hybrid DFT (HSE06) run on trigonal Mg2 O3 V1 (P-3m1, #164) finished: high-frequency relative permittivity = 3.73, n = 1.93, linear birefringence = 0.127, optical reflectivity at photon energies below Eg = 0.101, electronic polarizability = 6.51 Å³ per formula unit
HSE06+SOC run on trigonal Cs2 F6 Hf1 (P-3m1, #164), hole carriers (remark: The holes are so heavy that they may hop rather than move in bands, which the calculation assumes) finished: Seebeck coefficient α for a doping density of 1e+18/cm³ at 600 K = 877 μV/K, Seebeck coefficient α for a doping density of 1e+19/cm³ at 600 K = 679 μV/K, Seebeck coefficient α for a doping density of 1e+20/cm³ at 600 K = 481 μV/K, Seebeck coefficient α for a doping density of 1e+21/cm³ at 600 K = 286 μV/K
r2SCAN+rVV10 run on tetragonal Cd2 Mg1 Se4 Zn1 (I-4, #82), at 300 K finished: a-axis lattice thermal conductivity = 5.2 W/m·K, lattice contribution to the b-axis thermal conductivity = 5.2 W/m·K, lattice thermal conductivity along [001] = 4.8 W/m·K
r2SCAN+rVV10 run on monoclinic Al2 As4 Ba2 Sr1 (C2/m, #12), at 600 K finished: phonon frequency at which cumulative κ_lat reaches 50% of the total = 44 cm-1, phonon frequency at which cumulative κ_lat reaches 90% of the total = 120 cm-1
DFT (r2SCAN) run on monoclinic P5 Pr1 (P2_1/m, #11), at 600 K finished: phonon frequency at which cumulative κ_lat reaches 50% of the total = 53 cm-1, phonon frequency at which cumulative κ_lat reaches 90% of the total = 140 cm-1
r2SCAN+U run on Fe3B7O13Cl (R3c), at 300 K finished: median mean free path (MFP) of heat-conducting phonons = 110 nm, median vg (heat carriers) = 4.4 km s⁻¹, median lifetime of heat-carrying phonons = 21 ps
DFT (r2SCAN) run on matlockite-type PrOCl (remark: without LO-TO splitting) finished: ω_max(Γ) = 479 cm-1
DFT (r2SCAN) run on monoclinic As1 Cd1 P1 Si1 (Cc, #9) (remark: signs depend on the cell's orientation) finished: piezoelectric stress coefficient e11 = -0.08 C/m², piezoelectric stress coefficient e12 = 0.01 C/m², piezoelectric stress coefficient e13 = 0.02 C/m², piezoelectric stress coefficient e15 = -0.16 C/m², piezoelectric stress coefficient e24 = 0.17 C/m², piezoelectric stress coefficient e26 = 0.01 C/m²
DFT (r2SCAN) run on monoclinic Gd3 N1 O1 Se2 (C2/m, #12) finished: rms displacement of N along the a axis at 298 K = 0.077 Å, root-mean-square displacement of nitrogen atoms along b at 298 K = 0.079 Å, root mean square atomic displacement (N, ∥ c, 298 K) = 0.087 Å, rms displacement of Se along the a axis at 298 K = 0.108 Å, root-mean-square displacement of selenium atoms along b at 298 K = 0.080 Å, root mean square atomic displacement (Se, ∥ c, 298 K) = 0.092 Å
r2SCAN+rVV10 run on tetragonal Ba5 O1 S4 (I4, #79) finished: frequency of the highest phonon mode = 314 cm-1, highest Γ-point LO phonon wavenumber = 307 cm-1, phonon band centre = 138 cm-1, equivalent Debye temperature for the first phonon frequency moment = 264 K, largest phonon DOS gap = 11 cm-1, vibrational zero-point energy = 25.6 meV/atom
DFT (r2SCAN) run on monoclinic Gd1 Mg1 Na1 O6 W1 (P2_1, #4) finished: E_form = -2.89 eV per atom
DFT (r2SCAN) run on cotunnite-type CaH2 (Pnma), at 600 K finished: κL along a in a single 100 nm grain = 4.2 W/m·K, b-axis lattice thermal conductivity of a single 100 nm grain = 4.7 W/m·K, c-axis κph within one 100 nm crystallite = 4.2 W/m·K
DFT (r2SCAN) run on MgZnSi2P4 (I-4) finished: maximum TSM electromechanical coupling k² = 0.2 %, max. e31,f (clamped film) = 0.11 C/m², largest energy harvesting figure of merit e31,f²/ε = 0.1 GPa
DFT (r2SCAN) run on hexagonal F1 La1 Se1 (P-6m2, #187) finished: largest component of the Pockels tensor = 6.81 pm/V, max. electro-optic FOM (n³r) = 91.4 pm/V, max. EO figure of merit n³r/εr (εr parallel to the field) = 5.99 pm/V
DFT (r2SCAN) run on L12 Mn3Ge finished: average linear thermal expansion coefficient at 300 K = 19.9 ppm/K, coefficient of thermal expansion at 300 K in the full quasiharmonic approximation = 22.0 ppm/K, thermal expansivity due to electrons = 0.6 ppm/K, mode-averaged Grüneisen parameter ⟨γ⟩ at T = 300 K = 1.66, thermal pressure coefficient γV at 300 K = 4.7 MPa/K, ZPE-induced relative change in equilibrium volume = 0.81 % of volume
DFT (r2SCAN) run on CaFe4Al8 (I4/mmm) finished: Ca root mean square displacement (1D RMSD) at 298 K = 0.076 Å, Fe root mean square displacement (1D RMSD) at 298 K = 0.065 Å, Al root mean square displacement (1D RMSD) at 298 K = 0.077 Å
HSE06+SOC run on tetragonal As1 Nb1 Si1 (P4/nmm, #129), n-type carriers finished: (S²σ/τ)_max at T = 300 K = 11 ×10¹⁰ W/(m K² s), (S²σ/τ)_max at T = 600 K = 16 ×10¹⁰ W/(m K² s), (S²σ/τ)_max at T = 900 K = 16 ×10¹⁰ W/(m K² s)
r2SCAN+rVV10 run on rhombohedral Ca1 S1 Se1 Sr1 (R3m, #160), at 600 K finished: median mean free path (MFP) of heat-conducting phonons = 16 nm, median vg (heat carriers) = 2.4 km s⁻¹, median lifetime of heat-carrying phonons = 5.9 ps
r2SCAN+rVV10 and r2SCAN run on orthorhombic C3H5CdNO2S (P2_12_12_1, #19) (remark: signs depend on the cell's orientation) finished: piezoelectric stress coefficient e14 = 0.09 C/m², piezoelectric stress coefficient e25 = -0.02 C/m², piezoelectric stress coefficient e36 = 0.06 C/m²
r2SCAN+SOC run on WO3 (Im-3), electrons (remark: The undoped crystal's own electrons and holes change the coefficient by 10 μV/K or more up to 10¹⁸ per cm³ at 900 K, and the second set's often at heavier doping and lower temperature too. Those values hang on the gap, and on giving electrons and holes the same relaxation time. r2SCAN usually makes a gap too narrow. HSE06 gives these bands a gap of 1.89 eV) finished: Seebeck coefficient α for a doping density of 1e+18/cm³ at 900 K = -607 μV/K, Seebeck coefficient α for a doping density of 1e+19/cm³ at 900 K = -458 μV/K, Seebeck coefficient α for a doping density of 1e+20/cm³ at 900 K = -273 μV/K, Seebeck coefficient α for a doping density of 1e+21/cm³ at 900 K = -110 μV/K
DFT (r2SCAN) run on rhombohedral Ga1 Mg2 O6 Sb1 (R3, #146), at 300 K finished: a-axis lattice thermal conductivity = 12 W/m·K, lattice contribution to the b-axis thermal conductivity = 12 W/m·K, lattice thermal conductivity along [001] = 14 W/m·K
DFT (r2SCAN) run on Hf3C2N (P-3m1) finished: E_form = -1.42 eV per atom
DFT (r2SCAN) run on monoclinic Cu1 Pt2 S4 (P2/m, #10) finished: vibrational Helmholtz free energy at 50 K = 43 meV/atom, vibrational Helmholtz free energy at 100 K = 40 meV/atom, vibrational Helmholtz free energy at 200 K = 26 meV/atom, vibrational Helmholtz free energy at 298 K = 2 meV/atom, vibrational Helmholtz free energy at 600 K = -111 meV/atom, vibrational Helmholtz free energy at 1000 K = -320 meV/atom
r2SCAN+SOC run on PdPt3Se8 (R-3m), electrons (remark: The undoped crystal's own electrons and holes change the coefficient by 10 μV/K or more up to 10²⁰ per cm³ at 300 K, up to 10²⁰ at 600 K and up to 10²⁰ at 900 K, and the second set's often at heavier doping and lower temperature too. Those values hang on the overlap, and on giving electrons and holes the same relaxation time. r2SCAN can close a real gap. HSE06 gives these bands a gap of 0.06 eV) finished: Seebeck coefficient α for a doping density of 1e+18/cm³ at 900 K = -35 μV/K, Seebeck coefficient α for a doping density of 1e+19/cm³ at 900 K = -38 μV/K, Seebeck coefficient α for a doping density of 1e+20/cm³ at 900 K = -58 μV/K, Seebeck coefficient α for a doping density of 1e+21/cm³ at 900 K = -82 μV/K